{"formula": "CrB-type YSi", "sg": "Cmcm, orthorhombic", "xc": "Meep, on r2SCAN", "wire-grid extinction ratio at 193 nm [dB]": 19.7, "wire-grid transmittance at 193 nm [%]": 32}
{"formula": "Ca3Zr2O7", "sg": "Cmcm, orthorhombic", "xc": "Meep, on r2SCAN with the gap of HSE06", "wire-grid extinction ratio at 193 nm [dB]": 14.8, "wire-grid transmittance at 193 nm [%]": 28}
{"formula": "Zr3MnOs2", "sg": "P4/mmm, tetragonal", "case": "gap: HSE06, wavelength: 193, period: 100, width: 30, height: 150", "xc": "Meep, on r2SCAN", "wire-grid extinction ratio at 193 nm [dB]": 20.2, "wire-grid transmittance at 193 nm [%]": 36}
{"formula": "Ba2SrTeO6", "sg": "C2/m, monoclinic", "xc": "Meep, on r2SCAN with the gap of HSE06", "wire-grid extinction ratio at 193 nm [dB]": 5.2, "wire-grid transmittance at 193 nm [%]": 70}
{"formula": "ZrAuGa", "sg": "P-6m2, hexagonal", "case": "gap: HSE06, wavelength: 193, period: 100, width: 30, height: 150", "xc": "Meep, on PBEsol", "wire-grid extinction ratio at 193 nm [dB]": 19.1, "wire-grid transmittance at 193 nm [%]": 34}
{"formula": "Ta8Fe", "sg": "I4/mmm, tetragonal", "case": "gap: HSE06, wavelength: 193, period: 100, width: 30, height: 150", "xc": "Meep, on r2SCAN", "wire-grid extinction ratio at 193 nm [dB]": 21.8, "wire-grid transmittance at 193 nm [%]": 41}
{"formula": "CaPd3O4", "sg": "Pm-3n, cubic", "xc": "Meep, on r2SCAN", "wire-grid extinction ratio at 193 nm [dB]": 25.7, "wire-grid transmittance at 193 nm [%]": 28}
{"formula": "BaSrBiSbO6", "sg": "R3, rhombohedral", "xc": "Meep, on r2SCAN with the gap of HSE06", "wire-grid extinction ratio at 193 nm [dB]": 23.2, "wire-grid transmittance at 193 nm [%]": 34}
{"formula": "mu-Nb6Co7", "xc": "Meep, on r2SCAN", "wire-grid extinction ratio at 193 nm [dB]": 15.9, "wire-grid transmittance at 193 nm [%]": 33}
{"formula": "Fe2CoAl", "sg": "Immm", "xc": "Meep, on r2SCAN", "wire-grid extinction ratio at 193 nm [dB]": 26.2, "wire-grid transmittance at 193 nm [%]": 28}
{"formula": "Ba3InO", "sg": "Imma, orthorhombic", "case": "gap: HSE06, wavelength: 193, period: 100, width: 30, height: 150", "xc": "Meep, on r2SCAN", "wire-grid extinction ratio at 193 nm [dB]": 3.4, "wire-grid transmittance at 193 nm [%]": 19}
{"formula": "BiNiTe", "sg": "Pmn21", "xc": "Meep, on r2SCAN+rVV10", "wire-grid extinction ratio at 193 nm [dB]": 14.1, "wire-grid transmittance at 193 nm [%]": 27}
{"formula": "Sc4CoZn3", "sg": "Im-3m, cubic", "case": "gap: HSE06, wavelength: 193, period: 100, width: 30, height: 150", "xc": "Meep, on r2SCAN", "wire-grid extinction ratio at 193 nm [dB]": 21.8, "wire-grid transmittance at 193 nm [%]": 31}
{"formula": "Ca2PdGa7", "sg": "P-4m2, tetragonal", "xc": "Meep, on r2SCAN", "wire-grid extinction ratio at 193 nm [dB]": 10.5, "wire-grid transmittance at 193 nm [%]": 28}
{"formula": "CoGa4Al", "sg": "I4/mcm, tetragonal", "xc": "Meep, on r2SCAN", "wire-grid extinction ratio at 193 nm [dB]": 11.9, "wire-grid transmittance at 193 nm [%]": 32}
{"formula": "GdZnSi3", "sg": "Cmmm, orthorhombic", "case": "gap: HSE06, wavelength: 193, period: 100, width: 30, height: 150", "xc": "Meep, on r2SCAN+rVV10", "wire-grid extinction ratio at 193 nm [dB]": 13.8, "wire-grid transmittance at 193 nm [%]": 31}